{"formula": "Mg2NiIr3Ge4", "sg": "P-4m2", "xc": "r2SCAN", "computed band gap in the presence of spin-orbit coupling [eV]": 0.00}
{"formula": "hexagonal Cs2W3O9(TeO3)", "sg": "P63, hexagonal", "xc": "HSE06", "computed minimum direct band gap [eV]": 4.09, "computed band gap in the presence of spin-orbit coupling [eV]": 3.86, "computed direct band gap with SOC [eV]": 3.86}
{"formula": "BaCuRu5O11", "sg": "P63mc", "xc": "r2SCAN", "average volume per atom [Å3/atom]": 11}
{"formula": "monoclinic CsRb2TlBr4", "sg": "P2/m, monoclinic", "xc": "r2SCAN+SOC", "spin-splitting energy ΔE (VB) [meV]": 0.00, "spin-splitting parameter α of the valence band [eV Å]": 0.00, "spin-orbit-induced spin splitting in the conduction band [meV]": 0.00, "conduction band spin splitting parameter α_c [eV Å]": 0.00}
{"formula": "trigonal CsPbTmBr6", "sg": "P312, trigonal", "xc": "r2SCAN+rVV10 shifted to the HSE06 gap", "index of refraction at 589 nm for light polarized perpendicular to the c-axis": 1.90, "real part of the refractive index for E ∥ c at 589 nm": 1.85}
{"formula": "tetragonal YbZr2H7", "sg": "I4mm, tetragonal", "xc": "r2SCAN", "ρ × λ (worst axis) [×10⁻¹⁶ Ω m²]": 414}
{"formula": "tetragonal Rb2BaPt2(CN)8", "sg": "P4/mmm, tetragonal", "xc": "r2SCAN", "E above hull [meV atom⁻¹]": 39, "atomisation energy per atom [eV/atom]": 5.72, "crystallographic density D_x [g cm⁻³]": 3.53, "formation enthalpy with spin-orbit coupling [eV/atom]": -0.280}
{"formula": "rhombohedral Sc3Ni7Al2", "sg": "R-3m, rhombohedral", "xc": "r2SCAN", "Sc 3d projected DOS at the Fermi level (states/eV per Sc atom)": 0.62, "Ni 3d projected DOS at the Fermi level (states/eV per Ni atom)": 0.65, "Al 3p projected DOS at the Fermi level (states/eV per Al atom)": 0.40}
{"formula": "orthorhombic Cs2NiAuO4", "sg": "Fdd2, orthorhombic", "xc": "r2SCAN+U+rVV10", "electron effective mass along [010] [m₀]": 25}
{"formula": "tetragonal Pr3Si6N11", "sg": "P4bm, tetragonal", "xc": "r2SCAN", "hole effective mass in the ab plane [m₀]": 2.2, "effective mass of holes in the c direction [m₀]": 0.95}
{"formula": "GaTaSe2", "sg": "P-6m2", "xc": "r2SCAN", "CIE 1976 lightness": 68, "color coordinate a*": 1, "colour coordinate b*": 3, "chroma (C*_ab)": 4}
{"formula": "phenakite-type Li2MoO4", "xc": "r2SCAN", "first-neighbor distance r(Mo–O) [Å]": 1.76, "first-neighbor distance r(Li–O) [Å]": 1.93}